{"compound": "NbSi2", "space_group": "P6_222", "system": "Co diffusion via vacancies, on Nb's site, paired with a vacancy of Nb", "method": "optB86b-vdW on r2SCAN geometries", "remark": "not checked against measurements", "solute–vacancy binding energy (positive = attractive) [eV]": 0.26}
{"compound": "the reaction Mo((CH3)3CN)2Cl2* → Mo((CH3)3CN)2Cl* + Cl* on Mo(110) precovered with 11.4 O per nm²", "system": "1.75 nm² cell", "method": "harmonic transition-state theory on RPBE//rev-vdW-DF2", "remark": "the layer rearranges into a higher form than its reference, and a lower one may exist; it may split as it lands; the layer has a lower arrangement that the search missed; the barrier may be too high, as the path starts above the reactants' lowest state; may be too fast, as any rise to the separated fragments isn't counted; the reactant is unbound in this method, so this means little", "log10 k_fwd (s⁻¹) at 200 °C": 9.5, "log10 k_fwd (s⁻¹) at 300 °C": 10.3, "log10 k_fwd (s⁻¹) at 400 °C": 10.9}
{"compound": "bare (110)-oriented RuAl surface", "system": "ordered monolayer of the thiol C6H6S (R-SH → RS* + ½ H2, R = phenyl), 3.19 molecules per nm², 2 per cell", "method": "BEEF-vdW on rev-vdW-DF2 geometries", "remark": "not checked against measurements; r2SCAN+rVV10's magnetism here may be an artefact; a ring has leant over, and binds through its carbons", "ΔE_rxn per molecule (vs uncoated surface + gas, negative if favourable) [eV]": -1.97}
{"compound": "amorphous InZnO_x (In/Zn = 1/3)", "system": "O atom (neighbours Zn at 2.06 Å (which has 4 O), Zn at 2.08 Å (4 O), In at 2.13 Å (4 O), In at 2.17 Å (5 O); 2.64 Å from the defect) at an O vacancy holding one H (charge +1; as H on metal; the missing O was bonded to 1 In and 3 Zn; nearest metals Zn at 1.7 Å, Zn at 2.2 Å, In at 2.2 Å, Zn at 2.5 Å and Zn at 3.2 Å)", "method": "HSE06 ΔSCF on r2SCAN geometries", "remark": "not checked against measurements; a learned potential made the glass; without the cell's charged background, about 0.2 eV higher per unit of positive charge", "ΔEB(O 1s) with respect to the pristine-film O average [eV]": 0.60}
{"compound": "β-Si3N4(0001) surface with 6.0 NH2/nm² and 6.0 NH/nm²", "system": "reaction N-H* + ZrCp(NMe2)3 → N-Zr(NMe2)3* + CpH (first ligand exchange), 1.50 nm² cell", "method": "HSE06-D3(BJ)//r2SCAN+rVV10", "remark": "not checked against measurements", "binding energy of the reactant to the surface (negative if bound) [eV]": -0.86, "energy of the separated products relative to the separated reactants [eV]": 0.32, "final-state energy with the by-product desorbed, referenced to the isolated reactants (best site found) [eV]": 0.15, "relative energy of the adsorbed product state before desorption (separated reactants = 0) [eV]": 0.16, "desorption energy E_des of the gaseous product [eV]": 0.15}
{"compound": "zinc-blende InP", "space_group": "F-43m", "system": "Ga substitutional on P, charge -1, spin 1/2, about C1 symmetry, nucleus: In with 1 Ga at 2.52 Å and 3 P at 2.58 to 2.59 Å, 2.52 Å from the atom with the most spin", "method": "PBEsol on HSE06 geometries", "remark": "the isotropic part lacks core polarization", "¹¹⁵In isotropic hyperfine constant [MHz]": -96.5, "b(¹¹⁵In) (A∥ = a + 2b) [MHz]": -0.61}
{"compound": "Cl on O's site in amorphous Ga-Zn oxide (Ga:Zn = 2:1)", "system": "at an O site originally bonded to Ga at 1.82 Å, Ga at 1.84 Å, Zn at 1.95 Å", "method": "HSE06 hybrid DFT", "remark": "a learned potential made the glass; not checked against measurements; one site in one model", "Fermi level, counted upwards from the conduction band minimum, at which the ion takes two electrons and parts into a neutral O vacancy and a distant ion (charge +1) [eV]": -0.06}
{"compound": "the reaction SiH3CH3* → SiH2CH3* + H* on Si-terminated PtSi(011) (axes b < a < c) precovered with 4.4 PF3 per nm²", "system": "1.58 nm² cell", "method": "harmonic transition-state theory on rev-vdW-DF2", "remark": "this method missed its lab check on clean surfaces' barriers; the layer rearranges into a lower form than its reference; the layer has a lower arrangement that the search missed; counts from the reactant's rearranged layer; the search may have missed a lower arrangement of the layer", "log10 k_fwd (s⁻¹) at 200 °C": 4.6, "log10 k_fwd (s⁻¹) at 300 °C": 5.7, "log10 k_fwd (s⁻¹) at 400 °C": 6.4}
{"compound": "reaction SiH3CH3* → SiH2CH3* + H* on Si-terminated CoSi2(111) precovered with 2.7 Me-amd per nm²", "system": "1.49 nm² cell, Me-amd: N,N'-dimethylacetamidinate", "method": "rev-vdW-DF2", "remark": "this method missed its lab check on clean surfaces' barriers; the layer rearranges into a lower form than its reference; the layer has a lower arrangement that the search missed; counts from the reactant's rearranged layer; the top may be too high, as its layer is in a higher form than the reactant's", "forward barrier Ea,fwd, referenced to the adsorbed reactant [eV]": 0.90}
{"compound": "bixbyite In2O3", "space_group": "Ia-3", "system": "F-Hf pair (F(i)–Hf(In)), in its lowest form at each charge", "method": "r2SCAN meta-GGA", "remark": "not checked against measurements", "lowest principal value of the force dipole tensor at defect charge q = 0 (positive when it dilates the crystal) [eV]": 1.6, "intermediate eigenvalue of the elastic dipole tensor in charge state 0 (positive for lattice expansion) [eV]": 5.6, "largest eigenvalue of the defect force-dipole tensor at charge 0 (positive when the defect expands the lattice) [eV]": 6.4}
{"compound": "alpha-Al2O3", "space_group": "R-3c", "system": "Zn on Al's site next to interstitial H, net spin 0 μB at charge 0 and 1 μB at charge -1, in a metastable form at charge -1", "method": "r2SCAN meta-GGA", "remark": "one charge is never the lowest (negative U); such energies were too low in their lab check", "vertical electron photoionization energy of the defect in charge state -1 [eV]": 5.51, "photon energy of vertical emission on hole capture at charge -1, if radiative [eV]": 1.65}
{"compound": "clean Ge(100)-p(2×2) with buckled dimers", "system": "C atom (in C2H5; bonded to 2 H and C, and to Ge of the surface) of reacted GaEt3 (split into C4H10Ga (on Ge) and C2H5 (on Ge)), coverage 0.78 per nm²", "method": "r2SCAN ΔSCF on r2SCAN+rVV10 geometries", "remark": "its lab check passed, but had no case like this; other products may be lower", "C 1s core-level binding energy (CLBE, from the surface's pre-adsorption vacuum level, aligned to one measured peak) [eV]": 288.74}
{"compound": "NiSi", "space_group": "Pnma", "system": "defect complex of As_Si with off-centre O_Ni, MnP type structure, 96-site supercell", "method": "r2SCAN meta-GGA", "d(As–O) in the lowest-energy structure found [Å]": 2.91}
{"compound": "transition state of the gas-phase silylation Ni(EtCp)2 + SiH4 → Ni(EtCp)(SiH3) + EtCpH", "system": "triplet path; EtCpH: 1-ethylcyclopentadiene", "method": "ωB97X-D3(BJ)", "Ni···C separation in the bond undergoing cleavage [Å]": 2.15, "MBO of the breaking Ni–C bond": 0.94, "H···Si separation in the bond undergoing cleavage [Å]": 2.00, "MBO of the breaking H–Si bond": 0.30, "length of the developing nickel–silicon bond [Å]": 2.38, "BO_Mayer(Ni–Si) of the forming bond": 0.62}
{"compound": "Pt2Al3", "space_group": "P-3m1", "system": "free-standing 0.44 nm diameter [10-10] nanowire, 7 atoms per repeat, as Al4Pt3", "method": "RPBE on rescaled r2SCAN geometries", "remark": "this method missed its lab check on elements' work functions; partly reconstructed from the ideal cut; counted from a Fermi level inside its gap", "work function [eV]": 3.85}
{"compound": "hydroxylated β-Ga2O3(010), with 5.8 terminal OH and 5.8 bridging OH per nm²", "system": "N atom (in C4H13N2OSn; bonded to 2 C and Sn, and to Ga of the surface) of the adsorbed product of the step O-Sn(NMe2)3* + H2O → O-Sn(NMe2)2(OH)* + HNMe2 (earlier: Sn(NMe2)4 binds at O-H and loses NMe2 as HNMe2), coverage 0.73 per nm²", "method": "r2SCAN ΔSCF on r2SCAN+rVV10 geometries", "remark": "not checked against measurements; the product may have lower forms", "ΔEB(N 1s) vs. gas-phase Sn[N(CH3)2]4 (N bonded to 2 C and Sn) [eV]": 0.42, "N 1s core-electron binding-energy shift excluding final-state relaxation, relative to N coordinated by 2 C and Sn in gas-phase Sn(NMe₂)₄ [eV]": 1.59, "final-state component of the N 1s XPS shift relative to N with 2 C and Sn neighbors in gaseous tetrakis(dimethylamido)tin [eV]": -1.17}
{"compound": "Cu diffusion along the Σ11 (332)[1-10] symmetric tilt grain boundary in fcc Al", "method": "RPBE", "remark": "the same calculation in r2SCAN missed its lab check", "Em(Cu_Al–V_Al) along [1-10] [eV]": 0.45, "Em(Cu_Al–V_Al) along [11-3] [eV]": 0.79, "Cu interstitial/interstitialcy migration energy, [1-10] direction [eV]": 0.52}
{"compound": "[Co(C3H4N2)(OH)(H2O)4]2+ in water", "system": "octahedral, singlet, ligand bound by 1 ring N, protonated at ring N; ligand, in any protonation state: imidazole", "method": "B3LYP-D4/C-PCM with 12 explicit outer waters", "mean coordination bond length ⟨Co–N(ring)⟩ [Å]": 1.908, "mean Co–O(hydroxo) distance [Å]": 1.884, "average Co–OH₂ bond length [Å]": 1.946, "nHB donated to outer-shell waters": 9, "number of H-bonds accepted from outer-shell waters": 3}
{"compound": "non-polar orthorhombic (Pbcn) Hf0.5Zr0.5O2 with Sc on 3.12% of the cation sites and F on 1.56% of the anion sites", "system": "stress-free, one quasi-random Zr16Hf15ScO63F cell", "method": "r2SCAN+rVV10", "effective coordination number of oxygen": 2.9, "mean bond length at O sites [Å]": 2.087, "effective coordination number of fluorine": 2.9, "mean bond length at F sites [Å]": 2.216}
{"compound": "amorphous GaZnO_x (Ga/Zn = 1/1)", "system": "O atom (bonded to 2 Ga and 1 Zn; 3.61 Å from the defect) at interstitial H (charge +1; as a hydroxyl; nearest metals Zn at 2.2 Å, Zn at 2.5 Å, Ga at 2.7 Å, Zn at 2.7 Å and Ga at 2.8 Å)", "method": "r2SCAN meta-GGA", "remark": "not checked against measurements; a learned potential made the glass; includes a lasting rearrangement of the glass; without the cell's charged background, about 0.2 eV higher per unit of positive charge; with the core hole its sign may differ", "O 1s binding energy shift without final-state effects, relative to the O average in the defect-free film [eV]": 0.23, "O 1s BE shift (initial state only, same atom, defective minus pristine) [eV]": -0.14}
{"compound": "V-doped SiGe (F-43m, 3.7×10²⁰ cm⁻³, 1.56% of Ge sites substituted)", "system": "ordered alloy, periodic array of neutral dopants, at the undoped r2SCAN lattice, no spin-orbit coupling", "method": "TASK on r2SCAN geometries", "remark": "not checked against measurements", "mean energy of the majority-spin V d level in the valence band relative to the VBM [eV]": -0.43, "bottom of the majority-spin V d level in the valence band (above the valence band edge) [eV]": -0.68, "upper bound of the majority-spin V d resonance in the valence band relative to the VBM [eV]": -0.24, "occupancy of the spin-majority V-derived d level in the VB [%]": 100, "share on V of the majority-spin V d level in the valence band [%]": 61}
{"compound": "amorphous GaZnO_x (Ga/Zn = 1/2)", "system": "Zn atom (bonded to 4 O; 3.38 Å from the defect) at an O vacancy holding two H (charge +2; as one H on metal and a hydroxyl; the missing O was bonded to 1 Ga and 3 Zn; nearest metals Ga at 1.7 Å, Zn at 2.3 Å, Zn at 2.8 Å, Zn at 3.0 Å and Zn at 3.4 Å)", "method": "r2SCAN meta-GGA", "remark": "not checked against measurements; a learned potential made the glass; without the cell's charged background, about 0.2 eV higher per unit of positive charge; with the core hole its sign may differ", "Zn 1s binding energy shift without final-state effects, relative to the Zn average in the defect-free film [eV]": -0.03, "Zn 1s BE shift (initial state only, same atom, defective minus pristine) [eV]": 0.08}
{"compound": "a free-standing (110) film of 8 cation layers cut from monoclinic (P21/c) Hf0.5Zr0.5O2", "system": "Hf and Zr in alternate planes, with 3 HCl taken up on each face per 38 Å² cell", "method": "r2SCAN+rVV10", "remark": "not checked against measurements; sensitive to the arrangement of H", "avg. cation Bader charge, cation layer no. 1 from higher-vacuum-level surface [e]": 2.63, "avg. cation Bader charge, cation layer no. 2 from higher-vacuum-level surface [e]": 2.65, "avg. cation Bader charge, cation layer no. 3 from higher-vacuum-level surface [e]": 2.67, "avg. cation Bader charge, cation layer no. 4 from higher-vacuum-level surface [e]": 2.67, "avg. cation Bader charge, cation layer no. 5 from higher-vacuum-level surface [e]": 2.67, "avg. cation Bader charge, cation layer no. 6 from higher-vacuum-level surface [e]": 2.67}
{"compound": "diffusion of the pair of substitutional P and a vacancy on Al sites along the coincidence interface of Al3Sc(111) with O-terminated α-quartz SiO2(0001)", "system": "matched at 3:4 surface cells, rotated by 30°, SiO2 strained by 1.7% and 1.7%", "method": "r2SCAN meta-GGA", "remark": "this method missed its lab check; an idealized interface; a lower structure may exist", "defect segregation energy with respect to bulk Al3Sc (negative = bound) [eV]": -3.05}